Simulation summary

Task: estimate the PBEsol (partly with r2SCAN force constants) + T-matrix and Boltzmann transport result for interstitial O (O(i)) in wurtzite GaN [P63mc] (charge -2, no free-carrier scattering, 1e20 defects/cm³, averaged over directions) (remark: the same calculation in r2SCAN missed its lab check on dopants that give free carriers; the defect's scattering is probably a little low).
Answer: suppression of the phonon thermal conductivity at 300 K 59 % and defect-induced thermal resistivity at 300 K 6.3 m K/kW

Task: estimate the PBEsol (partly with r2SCAN force constants) + T-matrix and Boltzmann transport result for Sn incorporated on the B sublattice (Sn(B)) in c-BN (charge +1, no free-carrier scattering, 1e20 defects/cm³) (remark: the same calculation in r2SCAN missed its lab check on dopants that give free carriers; the defect's scattering is probably a little low; from a small supercell, whose images affect the defect strongly).
Answer: suppression of the phonon thermal conductivity at 300 K 64 % and defect-induced thermal resistivity at 300 K 2.0 m K/kW

Task: estimate the HSE06 (partly with r2SCAN force constants) + T-matrix and Boltzmann transport result for interstitial Al (Al(i)) in C [Fd-3m] (charge -1, no free-carrier scattering, 1e20 defects/cm³) (remark: the same calculation in r2SCAN missed its lab check on dopants that give free carriers; from a small supercell, whose images affect the defect strongly).
Answer: suppression of the phonon thermal conductivity at 300 K 78 % and defect-induced thermal resistivity at 300 K 1.4 m K/kW

Task: estimate the r2SCAN + T-matrix and Boltzmann transport result for Hf incorporated on the Be sublattice (Hf(Be)) in bromellite (BeO) (charge +2, no free-carrier scattering, 1e20 defects/cm³, averaged over directions) (remark: this method missed its lab check on dopants that give free carriers; the defect's scattering is probably a little low; rough, as an atom is too loosely held to be harmonic).
Answer: suppression of the phonon thermal conductivity at 300 K 66 % and defect-induced thermal resistivity at 300 K 5.5 m K/kW

Task: estimate the HSE06 (partly with r2SCAN force constants) + T-matrix and Boltzmann transport result for Ni on Al's site in wurtzite AlN [P63mc] (neutral, 3 unpaired electrons, 1e20 defects/cm³, averaged over directions) (remark: the same calculation in r2SCAN missed its lab check; leaves out scattering by the defect's spin or reorientation).
Answer: suppression of the phonon thermal conductivity at 300 K 45 % and defect-induced thermal resistivity at 300 K 2.4 m K/kW

Task: estimate the HSE06 (partly with r2SCAN force constants) + T-matrix and Boltzmann transport result for Ca incorporated on the Si sublattice (Ca(Si)) in 4H-SiC (4H polytype, quasi-cubic (k) Si site, charge +1, 3 unpaired electrons, no free-carrier scattering, 1e20 defects/cm³, averaged over directions) (remark: the same calculation in r2SCAN missed its lab check on dopants that give free carriers; the defect's scattering is probably a little low; leaves out scattering by the defect's spin or reorientation; from a small supercell, whose images affect the defect strongly).
Answer: suppression of the phonon thermal conductivity at 300 K 66 % and defect-induced thermal resistivity at 300 K 4.1 m K/kW

Task: estimate the PBEsol (partly with r2SCAN force constants) + T-matrix and Boltzmann transport result for Mn incorporated on the Si sublattice (Mn(Si)) in beta-Si3N4 (charge -2, 5 unpaired electrons, no free-carrier scattering, 1e20 defects/cm³, averaged over directions) (remark: the same calculation in r2SCAN missed its lab check on dopants that give free carriers; the defect's scattering is probably a little low; leaves out scattering by the defect's spin or reorientation; may not be converged in the phonon mesh; this method makes the pure crystal's conductivity far too high; a defect's relative effect may be much too large).
Answer: suppression of the phonon thermal conductivity at 300 K 62 %

Q: What does HSE06 (partly with r2SCAN force constants) + T-matrix and Boltzmann transport give for Mg at a substitutional site (Mg(Ge)) in diamond-cubic Ge (charge -2, no free-carrier scattering, 1e20 defects/cm³) (remark: the same calculation in r2SCAN missed its lab check on dopants that give free carriers)?
A: The suppression of the phonon thermal conductivity at 300 K is 42 % and the defect-induced thermal resistivity at 300 K is 11 m K/kW.

Task: estimate the HSE06 (partly with r2SCAN force constants) + T-matrix and Boltzmann transport result for Fe on Ga's site in β-Ga2O3 [C2/m] (octahedral Ga site, charge +2, 3 unpaired electrons, no free-carrier scattering, 1e20 defects/cm³, averaged over directions) (remark: the same calculation in r2SCAN missed its lab check on dopants that give free carriers; the defect's scattering is probably a little low; leaves out scattering by the defect's spin or reorientation; the change in the bonds probably reaches beyond the atoms calculated; probably a little high, from the phonon mesh).
Answer: suppression of the phonon thermal conductivity at 300 K 11 % and defect-induced thermal resistivity at 300 K 7.7 m K/kW

Task: estimate the PBEsol (partly with r2SCAN force constants) + T-matrix and Boltzmann transport result for Sb incorporated on the Al sublattice (Sb(Al)) in corundum (Al2O3) (charge +2, no free-carrier scattering, 1e20 defects/cm³, averaged over directions) (remark: the same calculation in r2SCAN missed its lab check on dopants that give free carriers; the defect's scattering is probably a little low).
Answer: suppression of the phonon thermal conductivity at 300 K 27 % and defect-induced thermal resistivity at 300 K 10 m K/kW

Task: estimate the PBEsol (partly with r2SCAN force constants) + T-matrix and Boltzmann transport result for a vacancy on In's site in wurtzite InN [P63mc] (charge -3, no free-carrier scattering, 1e20 defects/cm³, averaged over directions) (remark: the same calculation in r2SCAN missed its lab check on dopants that give free carriers; the defect's scattering is probably a little low; the host's gap nearly or wholly closes in this functional; a lower structure may have been missed; this charge state may not be the stable one).
Answer: suppression of the phonon thermal conductivity at 300 K 72 % and defect-induced thermal resistivity at 300 K 23 m K/kW

Q: What does PBEsol (partly with r2SCAN force constants) + T-matrix and Boltzmann transport give for Ga on Al's site in zinc-blende AlP [F-43m] (neutral, 1e20 defects/cm³) (remark: the same calculation in r2SCAN missed its lab check)?
A: The suppression of the phonon thermal conductivity at 300 K is 36 % and the defect-induced thermal resistivity at 300 K is 6.9 m K/kW.

Q: What does PBEsol (partly with r2SCAN force constants) + T-matrix and Boltzmann transport give for interstitial F (F(i)) in zinc-blende GaAs [F-43m] (charge -1, no free-carrier scattering, 1e20 defects/cm³) (remark: the same calculation in r2SCAN missed its lab check on dopants that give free carriers; the defect's scattering is probably a little low)?
A: The suppression of the phonon thermal conductivity at 300 K is 40 % and the defect-induced thermal resistivity at 300 K is 19 m K/kW.

Q: What does r2SCAN + T-matrix and Boltzmann transport give for Bi incorporated on the Ge sublattice (Bi(Ge)) in zinc-blende GeSi (ordered model, charge +1, no free-carrier scattering, 1e20 defects/cm³) (remark: this method missed its lab check on dopants that give free carriers; the real, disordered material conducts heat much less well)?
A: The suppression of the phonon thermal conductivity at 300 K is 67 % and the defect-induced thermal resistivity at 300 K is 16 m K/kW.

Q: What does HSE06 (partly with r2SCAN force constants) + T-matrix and Boltzmann transport give for Mo incorporated on the Zn sublattice (Mo(Zn)) in wurtzite ZnO [P63mc] (charge +4, no free-carrier scattering, 1e20 defects/cm³, averaged over directions) (remark: the same calculation in r2SCAN missed its lab check on dopants that give free carriers; the defect's scattering is probably a little low; the change in the bonds probably reaches beyond the atoms calculated; rough, as an atom is too loosely held to be harmonic)?
A: The suppression of the phonon thermal conductivity at 300 K is 65 % and the defect-induced thermal resistivity at 300 K is 35 m K/kW.

Q: What does r2SCAN + T-matrix and Boltzmann transport give for S incorporated on the P sublattice (S(P)) in 3C-GaP (charge +1, no free-carrier scattering, 1e20 defects/cm³) (remark: this method missed its lab check on dopants that give free carriers; the defect's scattering is probably a little low)?
A: The suppression of the phonon thermal conductivity at 300 K is 22 % and the defect-induced thermal resistivity at 300 K is 2.7 m K/kW.

Task: estimate the PBEsol (partly with r2SCAN force constants) + T-matrix and Boltzmann transport result for interstitial K (K(i)) in diamond cubic Si (charge +1, no free-carrier scattering, 1e20 defects/cm³) (remark: the same calculation in r2SCAN missed its lab check on dopants that give free carriers).
Answer: suppression of the phonon thermal conductivity at 300 K 42 % and defect-induced thermal resistivity at 300 K 5.5 m K/kW

Task: estimate the HSE06 (partly with r2SCAN force constants) + T-matrix and Boltzmann transport result for Ca incorporated on the Zn sublattice (Ca(Zn)) in ZnInGaO4 [R3m] (ordered model, neutral, 1e20 defects/cm³, averaged over directions) (remark: the same calculation in r2SCAN missed its lab check; the real, disordered material conducts heat much less well; probably a little high, from the phonon mesh).
Answer: suppression of the phonon thermal conductivity at 300 K 9.0 % and defect-induced thermal resistivity at 300 K 3.9 m K/kW

Q: What does HSE06 (partly with r2SCAN force constants) + T-matrix and Boltzmann transport give for Ta on In's site in zinc-blende InAs [F-43m] (charge +2, no free-carrier scattering, 1e20 defects/cm³) (remark: the same calculation in r2SCAN missed its lab check on dopants that give free carriers; the defect's scattering is probably a little low; the change in the bonds probably reaches beyond the atoms calculated; from a small supercell, whose images affect the defect strongly)?
A: The suppression of the phonon thermal conductivity at 300 K is 48 % and the defect-induced thermal resistivity at 300 K is 35 m K/kW.

Task: estimate the HSE06 (partly with r2SCAN force constants) + T-matrix and Boltzmann transport result for H on P's site in zinc-blende BP [F-43m] (neutral, H relaxed off the site, 1e20 defects/cm³) (remark: the same calculation in r2SCAN missed its lab check; from a small supercell, whose images affect the defect strongly).
Answer: suppression of the phonon thermal conductivity at 300 K 70 % and defect-induced thermal resistivity at 300 K 4.4 m K/kW

Q: What does r2SCAN + T-matrix and Boltzmann transport give for interstitial H in rutile SnO2 [P42/mnm] (charge +1, no free-carrier scattering, 1e20 defects/cm³, averaged over directions) (remark: this method missed its lab check on dopants that give free carriers; the defect's scattering is probably a little low)?
A: The suppression of the phonon thermal conductivity at 300 K is 11 % and the defect-induced thermal resistivity at 300 K is 2.7 m K/kW.